Calculated properties

GGA-PBEsol run on Ni5AlAs in P4/mmm finished: volume per atom = 12 Å3/atom
MACE-MPA-0 (machine-learned potential) run on YCo2In in Pmma finished: volume per atom = 18 Å3/atom
HSE run on LaZnGe in I-4m2 finished: volume per atom = 23 Å3/atom
GGA-PBEsol run on Ta3Ru in Fm-3m finished: volume per atom = 16 Å3/atom
SevenNet-l3i5 (machine-learned potential) run on CrCuAl in P4/nmm finished: volume per atom = 13 Å3/atom
GGA-PBEsol run on RbKCl2F12 in R-3 finished: volume per atom = 15 Å3/atom
GGA-PBEsol run on Ta3TiMo2Pt2 in I4mm finished: volume per atom = 16 Å3/atom
rVV10 run on OsO2Cl2 in I4/mmm finished: volume per atom = 19 Å3/atom
GGA-PBEsol run on SnPbSeTe in C2 finished: volume per atom = 30 Å3/atom
EAM (force field) run on Fe5Co3NiPd in Cm finished: volume per atom = 12 Å3/atom
GGA-PBEsol run on BeZnGe2As4 in I-42m finished: volume per atom = 21 Å3/atom
GGA-PBEsol run on GeSiO4 in Cmmm finished: volume per atom = 9 Å3/atom
r²SCAN run on La3Ni2Ge2 in Immm finished: volume per atom = 24 Å3/atom
HSE run on Re3CdGe2 in P6/mmm finished: volume per atom = 18 Å3/atom
MACE-MPA-0 (machine-learned potential) run on anti-Ruddlesden-Popper Sr4Sb2O finished: volume per atom = 31 Å3/atom
r²SCAN run on SrRh2SiGe in P4/nmm finished: volume per atom = 18 Å3/atom